DFT results

I4/mcm BaTe2(100) on P-3m1 BaMg2Bi2(10-11)
functional: r2SCAN+rVV10 with HSE06 band edges
valence-band edge of the film above that of the substrate: -0.660 eV
conduction-band edge of the film above that of the substrate: -0.150 eV

AlF3(01-12) [R-3c] deposited on SrO2(001) [I4/mmm]
functional: r2SCAN+rVV10 with HSE06 band edges
valence-band edge of the film above that of the substrate: -7.69 eV
conduction-band edge of the film above that of the substrate: -1.65 eV

R-3m AgScO2(0001) on I-42d CuInS2(101)
functional: r2SCAN+rVV10 with HSE06 band edges
valence-band edge of the film above that of the substrate: -0.164 eV
conduction-band edge of the film above that of the substrate: 2.17 eV

InP(111)B [F-43m] deposited on Na3As(0001) [P63/mmc]
functional: r2SCAN+rVV10 with HSE06 band edges
valence-band edge of the film above that of the substrate: -0.0641 eV
conduction-band edge of the film above that of the substrate: 0.601 eV

LaAsTe(100) [Pnma] deposited on ZnO(10-10) [P63mc]
functional: r2SCAN+rVV10 with HSE06 band edges
valence-band edge of the film above that of the substrate: 2.46 eV
conduction-band edge of the film above that of the substrate: 0.395 eV

ZnO(0001)A [P63mc] deposited on Ca2SnO4(010) [Pbam]
functional: r2SCAN+rVV10 with HSE06 band edges
valence-band edge of the film above that of the substrate: 0.262 eV
conduction-band edge of the film above that of the substrate: -1.69 eV

CsN3(110) [I4/mcm] deposited on BaTiO3(210) [P4mm]
functional: r2SCAN+rVV10 with HSE06 band edges
valence-band edge of the film above that of the substrate: -1.04 eV
conduction-band edge of the film above that of the substrate: 1.08 eV

F-43m InSb(110) on P2/c ZnWO4(111)
functional: r2SCAN+rVV10 with HSE06 band edges
valence-band edge of the film above that of the substrate: 3.42 eV
conduction-band edge of the film above that of the substrate: -0.843 eV